Simulation summary

fluorinated wurtzite ZnO(101̄0) (F coverage 11.9 nm⁻²), C atom (bonded to 3 H and Si; one of 3 alike) of intact adsorbed SiMe3(NMe2), surface coverage 0.75 nm⁻² by r2SCAN+rVV10 (remark: the surface is metastable, as it has a lower form; a bond of the surface opens) -> interatomic distance between bonded C and H atoms 1.09 Å, interatomic distance between bonded C and Si atoms 1.86 Å, height relative to the topmost heavy atom of the surface before adsorption 2.4 Å
a-Ga-Zn-O (cation ratio Ga:Zn = 1:2), Ga atom (neighbours O at 1.88, 1.95, 1.97 and 2.05 Å; nearest metal Zn at 2.76 Å; 2.64 Å from the defect) with the most spin in its sphere at an O vacancy holding one H (charge 0; as H on metal; the missing O was bonded to 2 Ga and 1 Zn; nearest metals Zn at 1.6 Å, Ga at 2.0 Å, Ga at 2.6 Å, Ga at 3.2 Å and Zn at 3.2 Å) by LAK on r2SCAN geometries (remark: not checked against measurements; a learned potential made the glass; it may ionize in a larger cell; the isotropic part lacks core polarization; this form is never the stable one in HSE06) -> Fermi contact term of the ⁶⁹Ga nucleus 1806 MHz, ⁶⁹Ga hyperfine tensor principal component with the smallest absolute value 1743 MHz, ⁶⁹Ga HFC tensor principal value of intermediate magnitude 1747 MHz, largest-magnitude principal value of the ⁶⁹Ga hyperfine tensor 1927 MHz
Si3N4, recoiling N atom, β-Si3N4 structure, on a threefold axis, bonded to 3 Si, 182-atom cell at 0 K, kicked along [-0.96 1 -0.04 0.97], 15° from pointing at a bonded neighbour, on a line that passes 0.5 Å from the Si atom 1.7 Å ahead, one trajectory after a recoil of 42.8 eV by r2SCAN (remark: not checked against measurements) -> stored defect energy after relaxation 9.07 eV
individual titanium atom adsorbed on the (111) surface of nickel under an equibiaxial compressive strain of 1.5% by transition-state theory on RPBE (remark: not checked against measurements) -> rate constant k_hop(25 °C) per path, easiest direction 4.4e+10 s⁻¹, rate constant k_hop(100 °C) per path, easiest direction 1e+11 s⁻¹
CHOH on Mo(321) in the presence of preadsorbed acac (1.8 ligands/nm²), 1.67 nm² cell, acac: acetylacetonate by optB88-vdW//rev-vdW-DF2 (remark: the same calculation in rev-vdW-DF2 missed its lab check on clean surfaces; the layer has a lower arrangement that the search missed; the clean surface's cell may differ in width) -> shift in adsorption energy vs. the clean surface (positive if weaker) 0.04 eV
N vacancy near the SiO₂/polar-Al₀.₂₅Ga₀.₇₅N interfaces, depth 3.2 Å in Al₀.₂₅Ga₀.₇₅N, interface 2 = N-polar (0001̄) Al₀.₂₅Ga₀.₇₅N meeting SiO₂, 2 Al + 2 Ga nearest neighbours by HSE06 (remark: one site in one model; this method missed its lab check) -> isotropic HFCC (69Ga) of the atom with the largest spin population, charge state +2 365.6 MHz
reaction of SiH₃-SiH₃ with H2O in water breaking the Si-Si bond (Si cluster model), +2 explicit H2O, pure H2O, direct, no adduct by ωB97M-V/C-PCM//B3LYP-D4 (remark: this method missed its lab check) -> ΔG‡(25 °C, largest rise from reactants or any earlier minimum) 155.6 kJ mol⁻¹, base-10 logarithm of the per-bond Eyring rate (s⁻¹) in neat water at 25 °C -14.5
the product complex of the gas-phase protolysis NbCp(CO)4 + N2H4 → Nb(NH2NH)(CO)4 + CpH, singlet by ωB97X-D3(BJ) -> S − S(separated reactants) at 298 K and 1 bar -165.2 J/(mol K), total Hirshfeld charge of the reactant 1 fragment 0.08 e
amorphous indium gallium zinc oxide with an atomic ratio of In:Ga:Zn = 2:3:1, In atom (bonded to 6 O; 3.50 Å from the defect) at an O vacancy with one H 2.5 Å away (charge -1; as H on metal; the missing O was bonded to 2 In, 1 Ga and 1 Zn; the metals nearest to the vacant site are In at 1.6 Å, Ga at 1.7 Å, Zn at 2.3 Å, In at 2.6 Å and In at 3.5 Å) by r2SCAN (remark: not checked against measurements; a learned potential made the glass; metals trap two of the electrons, and in HSE06 such forms are almost never as stable as charge +1; without the cell's charged background, about 0.2 eV higher per unit of positive charge; with the core hole its sign may differ) -> ΔE_B(In 1s, initial state) with respect to the pristine-film In average -0.52 eV, In 1s binding energy shift without final-state effects, relative to the same atom in the absence of the defect -0.12 eV
BAs (F-43m) with Te on 6.25% of the As sites (2.3×10²¹ cm⁻³), periodic array of neutral dopants, at the undoped r2SCAN lattice, no spin-orbit coupling by HSE06 on r2SCAN geometries (remark: this method missed its lab check) -> calculated E_g(doped) − E_g(undoped), taken between host-like band edges -0.113 eV
an O vacancy with added Cl near the interface of amorphous SiO2 on β-Ga2O3(-201), 1.0 Å into the β-Ga2O3 from interface 1 by TASK (remark: one site in one model; one charge is only metastable; the same calculation in HSE06 missed its lab check) -> (0/-1) charge-state transition level above the valence-band edge of β-Ga₂O₃ 4.23 eV
Ge, C_Ge–V_Ge complex, at the measured lattice, charge -3, spin 1/2, about Cs symmetry, nucleus: Ge with 4 Ge at 2.45 Å, 6.43 Å from the atom with the most spin, mean of 3 alike by r2SCAN on HSE06 geometries -> net spin within the atom's Voronoi cell 0.009 electrons
AlN(101̄0) surface with every top-layer Al capped by one NH₂ and every top-layer N capped by one H, reaction N-H* + N-Ga(NH2)2* → (N)2Ga(NH2)* + NH3 (condensation; following N-H* + GaMe3 → N-GaMe2* + CH4 and then N-GaMe2* + NH3 → N-GaMe(NH2)* + CH4 and then N-GaMe(NH2)* + NH3 → N-Ga(NH2)2* + CH4; the grafted Ga is bonded to one N and one NH2 of the surface), surface supercell of 0.93 nm² by transition-state theory on RPBE//r2SCAN+rVV10 (remark: not checked against measurements; the products lie above the transition state) -> log10 of the rate constant in s⁻¹ at 100 °C 2.8, log10 of the rate constant in s⁻¹ at 200 °C 4.8, log10 of the rate constant in s⁻¹ at 300 °C 6.2, log10 of the rate constant in s⁻¹ at 400 °C 7.1
bare monoclinic HfO2(001), F atom (bonded to Xe, and to Hf of the surface) of intact adsorbed XeF2, coverage 0.95 per nm² by r2SCAN ΔSCF on r2SCAN+rVV10 geometries (remark: not checked against measurements; the surface is metastable, as it has a lower form; at best metastable, as a reacted form is lower) -> F 1s CLS in the initial-state approximation, relative to F bonded to Xe in isolated XeF₂ molecules 1.44 eV
bare Cu(111) slab, O atom (in ClO2W; bonded to W, and to Cu of the surface; one of 2 alike) of reacted WO2Cl2 (split into ClO2W (on Cu) and Cl (on Cu)), surface coverage 1.14 nm⁻² by r2SCAN on r2SCAN+rVV10 geometries (remark: other products may be lower) -> Q_Bader of O (ground state) -0.93 e, Bader atomic charge q(O) in the core-hole final state, hole charge counted -0.65 e, adsorbate's uptake of Bader electrons in response to core ionisation (overstates the charge transfer) 0.85
NH₂ on Cp-precovered Ru(101̄5) (1.8 Cp/nm²), A = 1.69 nm² by rev-vdW-DF2 (remark: this method missed its lab check on clean surfaces) -> ΔE_f [NH₃(g)/H₂(g) reference] -1.10 eV
cubic BN (F-43m) containing 5.3×10²¹ cm⁻³ substitutional C on B sites (6.25% site fraction), ordered neutral dopants, r2SCAN lattice parameters of the pristine host, site symmetry 3m, spin-orbit coupling neglected by HSE06 on r2SCAN geometries (remark: not checked against measurements; the valence band edge is ill-defined) -> energy of the lowest minority-spin VBM-derived level relative to the undoped VBM -1.313 eV, VBM spectral weight in the lowest of its split levels (minority spin) 9 %, ΔE on doping, 2nd-lowest split VBM level (minority spin) -0.139 eV, spectral weight of the 2nd-lowest sublevel of the split VB edge for minority spin 64 %, shift on doping of the third-lowest level into which the valence band edge splits, minority spin 0.795 eV, spectral weight of the 3rd-lowest sublevel of the split valence band maximum, minority-spin channel 23 %
third transition state in the aqueous cleavage of the Si-O bond of Si((CH2)3NH2)(OH)2-OSiH3 (a cluster model of a low-k film or a silane's monolayer) by acid hydrolysis with H3O⁺, 3 further explicit waters, etchant at 1 mol/L, associative path; at this point: Si-O breaks and H transfer by ωB97M-V/SMD//B3LYP-D4 -> Wiberg bond index of the Si–O bond to the leaving group 0.41, IAO partial charge of the central Si 1.75 e, IAO atomic charge on the departing O atom -0.93 e
the reaction RhCl(CO)2* + AlH2* → Rh(CO)2* + AlH2Cl* on Rh(111) by harmonic transition-state theory on RPBE//rev-vdW-DF2 (remark: a bond is so stretched that an adsorbate may be little more than its pieces; a ligand is bound by another atom than usual; the barrier may be far too high, as the path may not begin at the reactant's lowest pose; only an estimate, as no saddle converged; further bonds break past the saddle) -> log10 of the reverse reaction rate per site in s⁻¹ at unit coverages and 300 °C -1.6
silanol-terminated SiO₂(101) in the α-cristobalite structure, α_OH = 4.9 OH/nm² (single silanols only), reaction O-Co(iPr-amd)* + H2O → O-Co(OH)* + HiPr-amd (co-reactant's ligand exchange; following O-H* + Co(iPr-amd)2 → O-Co(iPr-amd)* + HiPr-amd; the grafted Co is bonded to one O and one OH of the surface; iPr-amd = N,N'-diisopropylacetamidinato), surface supercell of 1.63 nm² by transition-state theory on rev-vdW-DF2//r2SCAN+rVV10 (remark: r2SCAN+rVV10 missed its lab check on barriers; a lower path may exist; the products lie above the transition state; the reference surface isn't in its lowest form; the reference surface relaxed to a lower form) -> log10 k_ads→TS (k in s⁻¹) at 100 °C 9.8, log10 k_ads→TS (k in s⁻¹) at 200 °C 10.4, log10 k_ads→TS (k in s⁻¹) at 300 °C 10.9, log10 k_ads→TS (k in s⁻¹) at 400 °C 11.1
tetragonal Hf₀.₅Zr₀.₅O₂:La,W (P42/nmc, 6.25% La and 3.12% W relative to all cations), σ = 0, single SQS configuration, Zr₁₅Hf₁₄La₂WO₆₄ by LDA (remark: not checked against measurements) -> orientationally averaged ε_∞ 5.42
ScAl (No. 221), Oᵢ–V_Sc complex by r2SCAN + defect scattering theory (remark: not checked against measurements; may not be converged with the cell's size) -> Δρ_0/c in the dilute limit 22.4 μΩ cm per at.%
InGaZnO₄ in a low-density amorphous state at 5.24 g/cm³, Ga atom (bonded to 4 O; 3.53 Å from the defect) at an O vacancy with one H 2.4 Å away (charge -1; as H on metal; the missing O was bonded to 1 Ga and 2 Zn; the metals nearest to the vacant site are Zn at 1.5 Å, Ga at 1.6 Å, Zn at 1.6 Å, Zn at 3.5 Å and Ga at 3.6 Å) by r2SCAN (remark: not checked against measurements; a learned potential made the glass; metals trap two of the electrons, and in HSE06 such forms are almost never as stable as charge +1; without the cell's charged background, about 0.2 eV higher per unit of positive charge; with the core hole its sign may differ) -> ΔE_B(Ga 1s, initial state) with respect to the pristine-film Ga average -0.01 eV, Ga 1s binding energy shift without final-state effects, relative to the same atom in the absence of the defect -0.05 eV
gaseous Fe(CO)3(PH3), name: tricarbonyl(phosphine)iron by CCSD(T)//ωB97X-D3(BJ) (remark: not checked against measurements; a ground state's spin is unsure; spin-contaminated) -> vertical ionization potential 7.45 eV, first adiabatic ionization energy 6.86 eV, vertical electron affinity EA_v 1.03 eV, electron affinity E(optimized neutral) − E(optimized anion) 1.83 eV
monoclinic-phase (001) HfO₂ on top of a-SiO₂, added Al atom (bonded to 5 O at 1.77 to 2.00 Å; 1.0 Å into the monoclinic HfO2 from the interface) at an O vacancy with 2 Al in place of 2 Hf beside it (charge +2; 1.2 Å into the monoclinic HfO2 from the interface) in a stack by HSE06 (remark: one small model of the interface; atoms move off their sites) -> Al IAO charge (ground state) 1.25 e
bare Cu₂O (111) substrate, surface Cu atom (bonded to H and O; 0.9 Å below the adsorbate-free surface's top heavy atom) beside reacted SiH2(NEt2)2 (split into C8H21N2Si (on Cu and O) and H (on Cu)), surface coverage 0.81 nm⁻² by HSE06 ΔSCF on r2SCAN+rVV10 geometries (remark: its lab check passed, but had no case like this; another termination may be more stable; the surface is metastable, as it has a lower form; includes a rearrangement of the slab; its calibration, in a metal, may not carry over; other products may be lower; less sure for a transition metal in a compound) -> Cu 2p3/2 BE (vs. E_vac of the adsorbate-free surface, one-point calibration to experiment) 938.02 eV
the gas-phase oxygen transfer Ir(EtCp)(CO) + N2O → IrO(EtCp)(CO) + N2 by ωB97X-D3(BJ) -> entropy change of the reaction at 298 K and 1 bar -24.3 J/(mol K), ZPE correction to ΔH_rxn -4.0 kJ mol⁻¹
AlN with dual cation substitution by Zn (8.33%) and Zr (8.33%) in the layered-hexagonal (h-BN-type) phase, layers held planar, in-plane cell vectors of the wurtzite phase's (0001) plane scaled by -2% biaxial strain, one special quasi-random Al₄₀Zn₄Zr₄N₄₈ cell by PBEsol (remark: not checked against measurements) -> energy relative to the wurtzite film 465.9 meV per formula unit
amorphous indium gallium zinc oxide with an atomic ratio of In:Ga:Zn = 1:2:1, In atom (bonded to 4 O; to 5 O without the defect; 2.88 Å from the defect) at an O vacancy holding two H (charge +2; as one H on metal and a hydroxyl; the missing O was bonded to 1 In, 1 Ga and 1 Zn; nearest metals Zn at 1.9 Å, Ga at 2.1 Å, In at 2.9 Å, Ga at 3.3 Å and Ga at 3.3 Å) by r2SCAN (remark: not checked against measurements; a learned potential made the glass; without the cell's charged background, about 0.2 eV higher per unit of positive charge; with the core hole its sign may differ) -> ΔE_B(In 1s, initial state) with respect to the pristine-film In average 0.97 eV, In 1s binding energy shift without final-state effects, relative to the same atom in the absence of the defect 0.32 eV
MoP (P-6m2), Re migration by the vacancy mechanism, on Mo's site, paired with a vacancy of Mo, rich limits set by the pure elements or spontaneous vacancies, ignoring other compounds by RPBE on r2SCAN geometries (remark: the same calculation in r2SCAN missed its lab check; diffusion in real samples may be far faster) -> E_a for diffusion, equilibrium c_v, Mo-rich 5.78 eV, E_a for diffusion, equilibrium c_v, P-rich 4.53 eV
amorphous indium gallium zinc oxide with an atomic ratio of In:Ga:Zn = 3:1:2, O atom (bonded to 3 In and 1 Ga; 3.22 Å from the defect) at an O vacancy holding two H (charge +2; as one H on metal and a hydroxyl; the missing O was bonded to 1 In and 2 Zn; nearest metals Zn at 1.9 Å, Zn at 2.0 Å, In at 2.1 Å, In at 3.3 Å and Ga at 3.4 Å) by HSE06 on r2SCAN geometries (remark: such values missed their lab check; a learned potential made the glass; the sign means little, as η is near 1) -> ¹⁷O NMR quadrupolar coupling parameter C_Q 2.67 MHz
gaseous CoCp(vtms)⁺, quartet, cation of: (cyclopentadienyl)(vinyltrimethylsilane)cobalt by PBE0-D3(BJ)//ωB97X-D3(BJ) (remark: a ground state's spin is unsure) -> change in electronic energy from quartet to doublet 0.02 eV